DFT results

Within MACE-MPA-0 (machine-learned potential), SrLaPt2Ga2 in P-3m1, #164 is found to have a ΔHf of -0.93 eV per atom.
Ag2CdZrSe2Te2 in Fmm2 was studied in DFT (r2SCAN), where its lowest q = 0 optical phonon frequency ν_opt (minus sign if imaginary) equals 27.29 cm^-1.
Within DFT (PBEsol), Ni5AlAs in P4/mmm (remark: without LO-TO splitting) is found to have a top zone-centre optical mode of 339 cm^-1.
TaAu5 in C2/m, #12 was studied in CHGNet 0.3.0 (machine-learned potential) (remark: doubtful: it relaxed to a cell whose proportions differ from the given one's by over 8%; without LO-TO splitting), where its top zone-centre optical mode equals 122 cm^-1.
NiAu3In8 in Pm-3m, #221 was studied in OFR2 (remark: doubtful), where its formation energy referenced to the Fm-3m phases of AuIn2 and NiIn2 equals -0.027 meV per atom.
Within OFR2, MgSc3Cu2 in P4/mmm, #123 is found to have a mean atomic volume of 18.8 Å3/atom.
Within DFT (PBEsol), MgHg2S3 in Cc, #9 is found to have a computed electronic band gap of 0.61 eV.
Within DFT (r2SCAN), Cu2CdGeSe3Te in Cm (+1% uniaxial strain along [010]) is found to have a mean atomic volume of 24.5 Å3/atom.